Calculated properties

Compound & Case & Theory & Remark & s-orbital spin population in the atom's PAW sphere [electrons] & p-electron spin moment of the atom within its PAW sphere [electrons] & net spin of d character in the atom's projector augmented-wave sphere [electrons] \\
\hline
glassy InGaZnO₄ & Ga atom (neighbours O at 1.77, 1.79 and 1.88 Å; nearest metal Zn at 2.94 Å; 1.78 Å from the defect) at an O vacancy (charge +1; the missing O was bonded to 2 Ga and 1 Zn; nearest metals Ga at 1.8 Å, Ga at 1.8 Å, Zn at 2.4 Å, Ga at 3.9 Å and In at 3.9 Å) & LAK on r2SCAN geometries & a learned potential made the glass; this form is never the stable one in HSE06 & 0.030 & 0.064 & 0.013 \\